Computed values

We ran GGA-PBEsol on Cu3AgZn2Si2Te8 (C2) and found that its avg. distance from Cu to its 4 NNs is 2.536 Å and its avg. distance from Ag to its 4 NNs is 2.686 Å.